rSCAN run on scheelite-type potassium pertechnetate, (001)-plane biaxial strain: +1.6% (remark: doubtful) finished: hole mass (harmonic mean over directions) = 5.179 m_e
PBEsol+SOC run on WMnFeZn (F-43m, no. 216), in the WMnFeAl lattice finished: net magnetic moment = 0.2 μB per atom
MGGAC run on PrNi5 (P6/mmm, no. 191), (0001) biaxial strain, ε∥ = +2.4%, ε⊥ = 0 finished: theoretical band gap = 0.0 eV [experiment: unstrained PrNi5 (hexagonal, P6/mmm): band gap = 0 eV (a metal, no gap)]
r2SCAN run on V2WO8 (Cmm2, no. 35), (001)-plane biaxial strain: -0.5% finished: theoretical band gap = 1.3 eV
PET-OMat-S (machine-learned potential) run on HfNbMo2N4 (P-3m1, no. 164), ordered, space group P-3m1, 33% unlike pairs finished: volume = 11 Å³ per atom
PBEsol run on ordered Ta1.5Nb0.5W (Cmmm, no. 65) finished: density = 16.47 g/cm³, mean distance to the nearest neighbour = 2.783 Å, lattice constant a = 4.564 Å, lattice constant b = 13.70 Å, lattice constant c = 6.471 Å, mean distance from the Nb site to its 8 nearest neighbours = 2.817 Å
PBEsol run on Co3Ni3GeSi5 (Pmm2, no. 25), (001)-plane biaxial strain: -1% finished: longest distance from Ge to its first shell of neighbours = 2.835 Å, strain normal to the (001) plane = 0.641 %
SevenNet-0 (machine-learned potential) run on Fe2CoNi (P4/mmm, no. 123) finished: volume = 11 Å³ per atom
rSCAN run on BaBi2PdO5 (P4/mbm, no. 127) finished: onset of strong absorption (10 per μm) = 1.912 eV, reflectance at 589 nm = 29.84 %, refractive index at 589 nm = 3.263, extinction coefficient at 589 nm = 0.656, refractive index at 193 nm = 1.696, extinction coefficient at 193 nm = 1.648
WC run on SrPbSn2O6 (I-42m), +3% biaxial strain in the (100) plane finished: theoretical smallest direct gap = 1.702 eV
MACE-MPA-0 (machine-learned potential) run on AgCu2I4 (P-42m), -1% biaxial strain in the (110) plane finished: volume = 33 Å³ per atom
PET-MAD-S 1.6+D3(BJ) (machine-learned potential) run on AgCuGa2Te3Se (Pc, no. 7) finished: transverse speed of sound in a polycrystal = 1.757 km/s, elastic Debye temperature = 195.2 K